Crystal & Space group & System & Theory & Remark & Result \\
\hline
alpha-aluminum(III) oxide & #167 & C–La complex (C_Al–La_Al), charge -2, spin 1/2, about C1 symmetry, nucleus: O with 3 Al at 1.77 to 1.83 Å, 2.43 Å from the atom with the most spin & r2SCAN on HSE06 geometries & - & quadrupole coupling eQVzz/h of ¹⁷O 3.41 MHz; net spin on the atom (in its Voronoi cell) 0.060 electrons \\
bilayer of α-In2Se3-type Ga2Te3 (fourfold side down) in AbBcA BaAcB stacking & - & stacking written from the bottom layer up, anion sites capitalized & r2SCAN+rVV10 & rough, as the gap is nearly or fully closed; a layer's own planes slip at some shifts, so it may keep its form only by symmetry & interlayer spacing between the facing atomic planes 3.462 Å; interlayer shear mode of rigid layers 10.7 cm-1; interlayer breathing mode of rigid layers 19.0 cm-1 \\
ordered AlSb0.75As0.25 & #215 & Pt at the Al position (Pt_Al), ordered alloy, chemical potentials referenced to the elemental phases & hybrid DFT (HSE06) & a hybrid suits this metal reservoir poorly; not checked against measurements & formation energy with Fermi level in mid gap 1.47 eV; most stable charge with Fermi level in mid gap 0.00 e; formation energy with Fermi level at valence band top (charge +1) 1.12 eV; formation energy with Fermi level at valence band top (charge 0) 1.47 eV; formation energy with Fermi level at valence band top (charge -1) 2.21 eV; formation energy with Fermi level at valence band top (charge -2) 3.61 eV \\
cubic Y2O3 & Ia-3 & Fe on Y's site, on the Y site with 6 O neighbours at a mean 2.28 Å, net spin 3 μB at charge +2 and 4 μB at charge +1 & hybrid DFT (HSE06) & such values missed their lab check & emission width at 0 K (electron capture at charge +2) 0.61 eV \\
non-crystalline In–Ga–Zn oxide with [In]:[Ga]:[Zn] = 3:1:2 & - & Zn atom (bonded to 4 O; 2.83 Å from the defect) at an O vacancy holding one H (charge -1; as H on metal; the missing O was bonded to 3 In; nearest metals In at 1.9 Å, In at 2.2 Å, In at 2.2 Å, Zn at 3.5 Å and Zn at 3.5 Å) & LAK on r2SCAN geometries & such values missed their lab check; a learned potential made the glass; it may ionize in a larger cell; metals trap two of the electrons, and in HSE06 such forms are almost never as stable as charge +1; includes a lasting rearrangement of the glass & quadrupole coupling C_Q of ⁶⁷Zn -19.1 MHz \\
fluorinated monoclinic HfO2(-111), with 18.3 F per nm² & - & surface F atom (bonded to 2 Hf; 0.3 Å below the adsorbate-free surface's top heavy atom; one of 2 alike) beside intact adsorbed Hf(NEtMe)4, coverage 0.76 per nm² & r2SCAN on r2SCAN+rVV10 geometries & the surface is metastable, as it has a lower form; a bond of the surface opens & Bader charge of F (ground state) -0.75 e; Bader charge of F (with the core hole, counting its charge) -0.01 e; range of the initial-state F 1s shifts over the like atoms (highest less lowest) 0.29 eV \\
amorphous In-Zn oxide (In:Zn = 2:1) & - & O atom (bonded to 3 In and 1 Zn; 2.58 Å from the defect) at an O vacancy holding one H (charge -1; as H on metal; the missing O was bonded to 3 In; nearest metals In at 1.9 Å, In at 2.0 Å, In at 2.7 Å, Zn at 3.0 Å and Zn at 3.1 Å) & DFT (r2SCAN) & such values missed their lab check; a learned potential made the glass; it may ionize in a larger cell; metals trap two of the electrons, and in HSE06 such forms are almost never as stable as charge +1 & quadrupole coupling C_Q of ¹⁷O 2.38 MHz; field-gradient asymmetry η 0.08 \\
gas-phase dissociation Co(EtCp)F → CoF + EtCp & - & - & r2SCAN-D4//ωB97X-D3(BJ) & not checked against measurements; a ground state's spin is unsure & bond dissociation energy at 0 K 3.54 eV \\
gas-phase dissociative ionization e⁻ + RuH(iPr-amd)(CO)2 → RuH(iPr-amd)(CO) + CO⁺ + 2 e⁻ & - & iPr-amd: N,N'-diisopropylacetamidinato & PBE0-D3(BJ)//ωB97X-D3(BJ) & not checked against measurements & thermochemical threshold energy at 0 K 16.39 eV \\
gas-phase oxidative addition Rh(EtCp) + CH3OH → RhH(CH3O)(EtCp) & - & - & PBE0-D3(BJ)//ωB97X-D3(BJ) & the same calculation in ωB97M-V missed its lab check on activation energies & activation enthalpy at 298 K (from separated reactants, singlet path) -4.9 kJ/mol \\
Zr-doped Σ3 (111)[1-10] symmetric tilt grain boundary in bcc Mo & - & Mo substitutional site, 2.9 Å off the boundary plane, 1 solute/0.69 nm² & DFT (r2SCAN) & this method missed its lab check & segregation energy from a substitutional site in bulk Mo (negative if bound) 0.12 eV \\
ruthenium monosilicide & #221 & Sn at the Ru position (Sn_Ru), chemical potentials bounded by the elemental phases or spontaneous vacancy formation, competing compounds not considered & PBEsol on r2SCAN geometries & not checked against measurements; may not be converged with the cell's size & solution energy (Ru-rich, Sn from bulk Sn) 5.32 eV; solution energy (Si-rich, Sn from bulk Sn) 4.40 eV \\
amorphous In-Ga-Zn oxide (In:Ga:Zn = 2:1:3) & - & O atom (bonded to 3 In and 1 Zn; 3.17 Å from the defect) at an O vacancy holding one H (charge +1; as H on metal; the missing O was bonded to 3 In and 1 Zn; nearest metals In at 2.0 Å, Zn at 2.3 Å, In at 2.4 Å, In at 2.5 Å and Zn at 2.8 Å) & LAK on r2SCAN geometries & such values missed their lab check; a learned potential made the glass & quadrupole coupling C_Q of ¹⁷O 2.45 MHz \\
SiO2 on strained Si0.75Ge0.25(001) lattice-matched in plane to Si & - & Ge atom (bonded to 3 Si at 2.39 to 2.47 Å; 2.0 Å from the defect's centre; 6.6 Å into the Si0.75Ge0.25 from the interface) at a Ge vacancy (charge -1; spin moment 1 μB; 7.7 Å into the Si0.75Ge0.25 from the interface) in a stack & r2SCAN ΔSCF on HSE06 geometries & atoms' shifts narrowly missed their lab check; one small model of the interface; the alloy is an ordered stand-in; the mean of any spin-split line & core-level Ge 2p binding-energy shift (relative to the mean line inside the Si0.75Ge0.25 without the defect) -0.76 eV \\
the reaction CH3CH* → CH2CH* + H* on Al-terminated Ni2Al3(10-11) & - & - & RPBE//rev-vdW-DF2 & not checked against measurements & reaction energy (each species adsorbed separately) 0.44 eV \\
layered hexagonal GaN co-doped with 8.33 cat% Zn and 8.33 cat% Zr, held flat & - & wz (0001) in-plane lattice, ε∥ = +2%, 1 SQS, Ga40Zn4Zr4N48 & DFT (LDA) & not checked against measurements & lattice constant a 3.261 Å; lattice constant c 4.812 Å \\
4H-carborundum & - & C-on-Si antisite defect paired with vanadium at the Si position, 4H polytype, charge +1, Cs symmetry, local vibrational mode: the highest of 6 found about its light atoms, mostly of atoms other than the defect's C, in a phonon gap & PBEsol at r2SCAN's lattice & its lab check passed, but had no case like this; the defect has a further local mode, which wasn't calculated & harmonic wavenumber 697 cm-1 \\
gaseous GaMeCl & - & name: chloro(methyl)gallium & binary-encounter-Bethe (BEB) theory on G0W0 levels//ωB97X-D3(BJ) & not checked against measurements & total electron-impact ionization cross section at 10 eV 0.214 Å²; total electron-impact ionization cross section at 12 eV 0.615 Å²; total electron-impact ionization cross section at 15 eV 1.92 Å²; total electron-impact ionization cross section at 20 eV 4.37 Å²; total electron-impact ionization cross section at 30 eV 7.41 Å²; total electron-impact ionization cross section at 50 eV 9.68 Å² \\
rhombohedral LaAlO3 & R-3c & interstitial H next to interstitial H, charge +2, atom: Al with 6 O at 1.82 to 2.03 Å, 2.0 Å from the defect & HSE06 ΔSCF on r2SCAN geometries & such values missed their lab check, which had only other elements & core-level Al 2p binding-energy shift (relative to the perfect crystal) 0.50 eV \\
wurtzite-type Zn0.67Mg0.33O(0001) capacitor with Ti-terminated TiC(111) electrodes at zero bias & - & 8 cation planes thick, ordered alloy with zigzag chains of the rarer cation, rock-salt TiC strained to fit the film, single domain, at the interface that the polarization points toward & r2SCAN+rVV10 & not checked against measurements; the electrode is strained by up to 6.1%; an interface reacted & areal density of contacts from the film's O to the electrode's Ti 22.0 per nm²; shortest length of contacts from the film's O to the electrode's Ti 2.04 Å; mean length of contacts from the film's O to the electrode's Ti 2.06 Å; areal density of contacts from the film's Zn to the electrode's Ti 11.0 per nm²; shortest length of contacts from the film's Zn to the electrode's Ti 3.18 Å; mean length of contacts from the film's Zn to the electrode's Ti 3.22 Å \\
a-In-Zn-O (cation ratio In:Zn = 5:1) & - & In atom (neighbours O at 2.05, 2.08, 2.15, 2.43 and 2.45 Å; H at 1.90 Å; nearest metal In at 3.13 Å; 1.9 Å from the defect) at an O vacancy holding one H (charge +1; as H on metal; the missing O was bonded to 4 In; nearest metals In at 2.0 Å, In at 2.3 Å, In at 2.5 Å, In at 2.9 Å and Zn at 3.4 Å) & LAK ΔSCF on r2SCAN geometries & not checked against measurements; a learned potential made the glass; without the cell's charged background, about 0.2 eV higher per unit of positive charge & core-level In 3d binding-energy shift (relative to its element's mean in the defect-free film) -0.12 eV \\
solution-phase process SiF3(N(CH3)2) + HF → CH3(NHCH3) + SiF4 (solvent: water) & - & solutes in molecular (undissociated) form, 1 M in pure water, implicit solvation only & PBE0-D3(BJ)/SMD//B3LYP-D4 & checked against only a few measurements; the continuum hydrates HF too weakly & Gibbs energy of reaction at 25 °C -57.3 kJ/mol \\
SiO2(101) (α-cristobalite, 4.9 single silanols/nm²) & - & band of the Si-O stretch of O bonded to Hf and Si (mixed with the Hf-O stretch of O bonded to Hf and Si; one mode per cell) at the reacting site before the step Hf-O-H* + GaMe3 → Hf-O-GaMe2* + CH4 (earlier: HfCl4 binds at O-H and loses Cl as HCl, then H2O replaces the grafted group's Cl with OH, releasing HCl (three times)), slab model with a cell area of 1.6 nm² & r2SCAN+rVV10 & not checked against measurements & infrared intensity (per cell, field normal to the surface) 380 km/mol \\
an α-In2Se3-type monolayer of Ga2SSe2 (S-Ga-Se-Ga-Se from the bottom) & - & the polar form is the one with its fourfold metal below, in a form with sixfold metals and the middle anion centred (AbCaB), on the polar form's lattice & DFT (LDA) & not checked against measurements; the gap closes away from the polar form, so it's sensitive to the k-mesh & energy relative to the polar form 278.43 meV per 5-atom cell \\